With HSE06 on r2SCAN geometries, we obtain for a Zn atom (bonded to 5 O; 3.44 Å from the defect) at interstitial H (charge +1; as a hydroxyl; nearest metals Ga at 2.3 Å, Ga at 2.4 Å, Zn at 2.6 Å, Zn at 2.6 Å and Ga at 2.9 Å) in InGaZnO4 in the amorphous phase (remark: such values missed their lab check; a learned potential made the glass) a quadrupole coupling C_Q of ⁶⁷Zn of -12.8 MHz.